DFT results

GGA-PBE run on tetragonal AgLaW2Se8 (I-4) (remark: doubtful: it includes the strain energy of another functional's geometry) finished: formation energy = -0.40 eV per atom
LDA run on tetragonal MoCo (P4/mmm) finished: net magnetic moment = 0.61 μB per atom